Calculated properties

## rutile TiO2, (110) film strained 25% of the way to the lattice of SnO2, space group Ima2
DFT-LDA results
remark: not checked against measurements; its symmetry isn't settled
calculated band gap: 1.86 eV

## nonpolar layered hexagonal GaN in which the layers are held flat, magnesium substitutes for 6.25% of the cations and 2.08% of the nitrogen sites are left empty to compensate, stress-free, one quasi-random Ga45Mg3N47 cell
DFT (PBEsol) results
remark: the same calculation in HSE06 missed its lab check
calculated band gap (counting any defect levels): 0.57 eV

## 4 ML WS2 film with layer sequence (AbA)(CaC)(BcB)(CbC), sites lettered from the bottom, anions in capitals
HSE06 on r2SCAN+rVV10 geometries results
remark: not checked against measurements
calculated band gap: 1.72 eV

## rs-GaN doped with 12.5% O (anion-site basis) and containing 4.17% compensating cation vacancies (cation-site basis), stress-free, Ga46N42O6 cell
HSE06 on r2SCAN+rVV10 geometries results
remark: this method missed its lab check
calculated band gap (counting any defect levels): 2.49 eV

## w-GaN:Gd with Gd at 16.7% of cation sites, (0001) film at +3% biaxial strain, one quasi-random Ga40Gd8N48 cell, lowest unconstrained path found for polarization reversal in 48 formula units
HSE06 on r2SCAN+rVV10 geometries results
remark: 4f levels left out
calculated band gap (at the transition state): 2.49 eV

## perovskite SrTiO3 with 4 Ba for Sr in 8 formula units, one quasi-random cell, (001) film at -1% biaxial strain, space group P42mc
DD-PBE0 on r2SCAN+rVV10 geometries results
remark: not checked against measurements; for one orientation of the dopants
calculated band gap: 3.33 eV

## P42/nmc tetragonal HfO2, Ba on 9.38% of cation sites, compensating O vacancies on 4.69% of O sites, stress-free, one quasi-random Hf29Ba3O61 cell
hybrid DFT (HSE06) results
remark: not checked against measurements; the tetragonal cell is distorted, and is tetragonal only on average
calculated band gap (counting any defect levels): 5.83 eV

## w-AlN with 12.5% of the cation sites occupied by Mg and 12.5% by Zr (dopants filling adjacent c-planes in sequence), stress-free, Al36Mg6Zr6N48 cell
DFT-LDA results
remark: the same calculation in HSE06 missed its lab check
calculated band gap (counting any defect levels): 2.09 eV

## (Y, Nb) co-doped BaTiO3 perovskite (1 Y and 1 Nb on Ti sites per 8 f.u.), lowest arrangement found, stress-free, space group Cm
HSE06 on r2SCAN+rVV10 geometries results
remark: not checked against measurements
calculated band gap: 3.66 eV

## tin-doped tetragonal-phase Hf0.5Zr0.5O2 (P42/nmc), doping level 6.25% of cation sites, stress-free, one quasi-random Hf15Zr15Sn2O64 cell
HSE06 on r2SCAN+rVV10 geometries results
remark: not checked against measurements
calculated band gap (counting any defect levels): 5.72 eV

## vacancy-compensated Al-doped Pca2₁ ZrO2, Al on 6.25% of cation sites and vacancies on 1.56% of O sites, (111) film at -1% biaxial strain, one quasi-random Zr30Al2O63 cell, lowest unconstrained path found for polarization reversal in 32 formula units
HSE06 on r2SCAN+rVV10 geometries results
remark: the polar phase is strongly distorted
calculated band gap (at the transition state): 5.05 eV

## Sr-substituted m-phase HfO2 (P21/c) with a Sr cation fraction of 3.12% and a compensating O-vacancy fraction of 1.56%, clamped to the polar phase's (001) plane at -1% biaxial strain, in its own lowest orientation, one quasi-random Hf31SrO63 cell
DFT (r2SCAN) results
remark: not checked against measurements
calculated band gap (counting any defect levels): 4.45 eV

## tetragonal (P42/nmc) HfO2 with Sn on 6.25% of the cation sites, clamped to the polar phase's (111) plane at +2% biaxial strain, in its own lowest orientation, one quasi-random Hf30Sn2O64 cell
r2SCAN+rVV10 results
remark: not checked against measurements; the tetragonal cell is distorted, and is tetragonal only on average
calculated band gap (counting any defect levels): 4.86 eV

## Pca2₁ ZrO2 with 6.25% Ce on the cation sites, (111) film at -3% biaxial strain, one quasi-random Zr30Ce2O64 cell
DFT (r2SCAN) results
remark: not checked against measurements
calculated band gap (counting any defect levels): 2.44 eV

## (Sb, N)-codoped TiO2 in the α-PbO2 structure (1 Sb_Ti + 1 N_O in 8 f.u.), lowest arrangement found, stress-free, space group P1
HSE06 on r2SCAN+rVV10 geometries results
remark: not checked against measurements; the α-PbO2-type cell's phonons weren't tested
calculated band gap: 3.01 eV

## monoclinic (P21/c) HfO2 with Al on 12.5% of the cation sites and compensating vacancies on 3.12% of the O sites, with the dopants filling adjacent cation planes in turn, normal to the polar phase's a axis, stress-free, Hf28Al4O62 cell
DFT-LDA results
remark: not checked against measurements
calculated band gap (counting any defect levels): 3.91 eV

## w-ZnO:Cd with Cd at 25% of cation sites, stress-free, one quasi-random Zn36Cd12O48 cell
hybrid DFT (HSE06) results
remark: this method missed its lab check
calculated band gap (counting any defect levels): 2.00 eV

## a (001) superlattice of rutile TiO2 and ZrO2, 1 and 1 cation planes in turn, stress-free, space group Cmc21
DD-PBE0 on r2SCAN+rVV10 geometries results
remark: not checked against measurements
calculated band gap: 4.20 eV

## rutile TiO2 with 1 Ti replaced by Mg and 1 oxygen vacancy in a supercell of 8 formula units, lowest arrangement found, (101) film clamped to the lattice of RuO2, space group P1
HSE06 on r2SCAN+rVV10 geometries results
remark: not checked against measurements; for one orientation of the dopants
calculated band gap: 3.78 eV

## wurtzite AlN with Y on 16.7% of the cation sites, (0001) film at 0% biaxial strain, one quasi-random Al40Y8N48 cell, uniform polarization reversal through the layered hexagonal structure
HSE06 on r2SCAN+rVV10 geometries results
calculated band gap (at the transition state): 3.28 eV

## single layer of NbOI2-type NbOI2, at +2% strain along the metal-oxygen chain axis with the other axis held, relaxed from a polar start
HSE06 on r2SCAN+rVV10 geometries results
remark: not checked against measurements
calculated band gap: 1.95 eV

## antipolar orthorhombic Pbca HfO2 with a cadmium cation fraction of 9.38% and a compensating oxygen-vacancy concentration of 4.69% of O sites, stress-free, one quasi-random Hf29Cd3O61 cell
HSE06 on r2SCAN+rVV10 geometries results
remark: not checked against measurements
calculated band gap (counting any defect levels): 4.70 eV

## Be,O-codoped wurtzite Al0.75Sc0.25N with 8.33% of the cation sites occupied by Be and 8.33% of the anion sites by O, stress-free, one quasi-random Al32Sc12Be4N44O4 cell
DFT (PBEsol) results
remark: the same calculation in HSE06 missed its lab check
calculated band gap (counting any defect levels): 3.37 eV

## (21-30)-oriented 180° domain wall in CdSe with the wurtzite structure, an IDB* with a kink every 2½ cells, whose step moves those kinks, at -3% biaxial strain across the polar axis
HSE06 on r2SCAN+rVV10 geometries results
remark: not checked against measurements; small changes of the gap are unreliable
calculated band gap (of a single domain, on the supercell's k-mesh): 1.45 eV
calculated band gap (with the walls, on the supercell's k-mesh): 1.50 eV
valence band edge relative to the single-domain value: 0.00 eV
conduction-band edge shift relative to a single domain: 0.05 eV

## vacancy-compensated Co-doped Pca2₁ Hf0.5Zr0.5O2, Co on 6.25% of cation sites and vacancies on 3.12% of O sites, stress-free, one quasi-random Hf15Zr15Co2O62 cell, uniform polarization reversal through the tetragonal structure
HSE06 on r2SCAN+rVV10 geometries results
remark: the tetragonal structure is distorted
calculated band gap (at the transition state): 4.40 eV

## wurtzite GaN co-doped with Ca (8.33% of cation sites) and Hf (8.33% of cation sites), stress-free, one quasi-random Ga40Ca4Hf4N48 cell, uniform polarization reversal through the layered hexagonal structure
HSE06 on r2SCAN+rVV10 geometries results
calculated band gap (at the transition state): 2.41 eV

## polar orthorhombic (Pca21) Hf0.5Zr0.5O2 with Y on 12.5% of the cation sites and Nb on 12.5% of the cation sites, stress-free, one quasi-random Hf12Zr12Y4Nb4O64 cell, uniform polarization reversal with oxygen crossing the cation planes, through Pbcm
HSE06 on r2SCAN+rVV10 geometries results
calculated band gap (at the transition state): 4.56 eV

## wurtzite AlN with Sc on 12.5% of the cation sites, stress-free, one quasi-random Al42Sc6N48 cell, lowest unconstrained path found for polarization reversal in 48 formula units
HSE06 on r2SCAN+rVV10 geometries results
calculated band gap (at the transition state): 4.81 eV

## cubic zinc-blende GaN with 8.33% of the cations substituted by Zn and 8.33% by Ti, stress-free, one quasi-random Ga40Zn4Ti4N48 cell
HSE06 on r2SCAN+rVV10 geometries results
remark: this method missed its lab check
calculated band gap (counting any defect levels): 2.80 eV

## (11-20)-oriented 180° domain wall in ZnS with the wurtzite structure, the armchair inversion boundary, at +4% biaxial strain across the polar axis
r2SCAN+rVV10 results
remark: not checked against measurements; small changes of the gap are unreliable
calculated band gap (of a single domain, on the supercell's k-mesh): 2.47 eV
calculated band gap (with the walls, on the supercell's k-mesh): 2.45 eV
valence band edge relative to the single-domain value: 0.03 eV
conduction-band edge shift relative to a single domain: 0.01 eV

## cubic zinc-blende GaN with 16.7% of the cations substituted by Mg and 8.33% by Nb, stress-free, one quasi-random Ga36Mg8Nb4N48 cell
DFT-LDA results
remark: the same calculation in HSE06 missed its lab check
calculated band gap (counting any defect levels): 0.70 eV

## vacancy-compensated Yb-doped Pca2₁ ZrO2, Yb on 6.25% of cation sites and vacancies on 1.56% of O sites, stress-free, one quasi-random Zr30Yb2O63 cell
HSE06 on r2SCAN+rVV10 geometries results
remark: not checked against measurements; 4f levels left out
calculated band gap (counting any defect levels): 4.84 eV